Calculated properties

When Fm-3m Cu (100) deposited on P4/nmm SnO (001) is calculated with r²SCAN+rVV10, the shortest interfacial contact distance is 2.44 Å and the interface dipole Δ is 0.610 eV.
We ran r²SCAN+rVV10 on P-62m Pd2Si (10-10) deposited on Cmcm BaPd (010) and found that its shortest interfacial contact distance is 2.38 Å and its ΔΦ (Pd2Si relative to BaPd) is 2.56 eV.
When the Al0.0625Ga0.9375Sb–In0.125Al0.75Ga0.125Sb heterointerface, strained to Al0.0625Ga0.9375Sb (110) is calculated with HSE06+SOC, the CBO (In0.125Al0.75Ga0.125Sb − Al0.0625Ga0.9375Sb) is 0.391 eV, the VBO (Al0.0625Ga0.9375Sb − In0.125Al0.75Ga0.125Sb) is 0.218 eV, the theoretical Eg(Al0.0625Ga0.9375Sb) is 0.631 eV and the theoretical Eg(In0.125Al0.75Ga0.125Sb) is 1.24 eV.
When Fm-3m NbN (100) deposited on P63mc GaN (10-10) is calculated with r²SCAN+rVV10 (remark: this method failed a lab check: work of separation), the separation work is 1.86 J m-2.
We ran HSE06+SOC on GaAs0.6875P0.3125/AlAs on GaAs(001) and found that its CBO (AlAs − GaAs0.6875P0.3125) is -0.0804 eV, its VBO (GaAs0.6875P0.3125 − AlAs) is 0.502 eV, its theoretical Eg(GaAs0.6875P0.3125) is 1.55 eV and its theoretical Eg(AlAs) is 1.97 eV.
When I41/amd Mo2N (100) deposited on P63/mmc Ru (10-10) is calculated with r²SCAN+rVV10, the separation work is 4.47 J m-2, the shortest interfacial contact distance is 2.09 Å and the ΔΦ (Mo2N relative to Ru) is -0.861 eV.
We ran r²SCAN+rVV10 on P-421m BaS3 (101) deposited on I-42d CuInSe2 (101) and found that its separation work is 0.461 J m-2, its shortest interfacial contact distance is 2.21 Å and its interface dipole Δ is -0.982 eV.
When Pnma Na2S5 (110) deposited on F-43m GaAs (100), lattice match 2 is calculated with r²SCAN+rVV10, the separation work is 0.523 J m-2, the shortest interfacial contact distance is 2.28 Å and the interface dipole Δ is -0.832 eV.
When Pm-3m NdCd (110) deposited on P31c Si3N4 (10-10) is calculated with r²SCAN+rVV10, the shortest interfacial contact distance is 2.24 Å and the interface dipole Δ is -1.04 eV.
When BaMg2O3 (P-3m1) is calculated with r²SCAN, the formation energy from the elements is -2.58 eV per atom.
We ran r²SCAN+rVV10 with HSE06 band edges on Cmc21 ZrGeTe4 (010)/Pnma CaTiO3 (001) and found that its VBO (ZrGeTe4 − CaTiO3) is 2.49 eV and its CBO (ZrGeTe4 − CaTiO3) is -0.796 eV.
We ran r²SCAN+rVV10 with HSE06 band edges on P-43m Cu3NbS4 (110)/F-43m InSb (110) and found that its VBO (Cu3NbS4 − InSb) is -1.11 eV and its CBO (Cu3NbS4 − InSb) is 1.38 eV.